| formula | system | functional | remark | result |
|---|---|---|---|---|
| hydroxylated monoclinic ZrO2(-111), with 2.3 terminal OH, 2.3 bridging OH and 2.3 H2O per nm² | surface O atom (bonded to H and Zr, and to Zn of the adsorbate; 0.3 Å below the adsorbate-free surface's top heavy atom) beside the adsorbed product of the step O-H* + ZnEt2 → O-ZnEt* + C2H6, coverage 0.75 per nm² | r²SCAN+rVV10 | the product may have lower forms | bond length O-H 0.96 Å; bond length O-Zr 2.15 Å; bond length O-Zn (to the adsorbate) 1.97 Å |
| α-cristobalite SiO$_2$(101) surface with 4.9 single silanol groups per nm² | O atom (in CoHO2; bonded to H and O) of the adsorbed product of the step O-Co(C5H5)* + H2O2 → O-Co(OOH)* + CpH (earlier: CoCp2 binds at O-H and loses Cp as CpH), adsorbate coverage of 0.61 per nm² | r²SCAN+rVV10 | the product may have lower forms | bond length O-H 0.97 Å; bond length O-O 1.47 Å; height above the adsorbate-free surface's top heavy atom 0.7 Å |
| hydroxylated (0001) surface of α-Al$_2$O$_3$ with a bridging OH density of 15.3 nm⁻² | surface O atom (bonded to H and 2 Al, and to Al of the adsorbate; 0.1 Å above the adsorbate-free surface's top heavy atom) beside the adsorbed product of the step (O)2AlMe* + H2O → (O)2Al(OH)* + CH4 (earlier: AlMe3 monomer binds at O-H and loses Me as CH4, then the grafted group loses Me as CH4 to another O-H), adsorbate coverage of 0.73 per nm² | r²SCAN+rVV10 | the product may have lower forms | bond length O-H 0.97 Å; shortest bond length O-Al 1.90 Å; longest bond length O-Al 2.12 Å; bond length O-Al (to the adsorbate) 1.86 Å |
| hydroxylated wurtzite ZnO(0001) (5.6 bridging OH/nm²) | surface O atom (bonded to H and 3 Zn; 0.1 Å above the adsorbate-free surface's top heavy atom) beside intact adsorbed iPrOH, adsorbate coverage of 0.92 per nm² | r²SCAN+rVV10 | the slab has an unscreened polarization field; at best metastable, as a reacted form is lower; a bond of the surface opens | bond length O-H 0.96 Å; shortest bond length O-Zn 2.12 Å; longest bond length O-Zn 2.18 Å |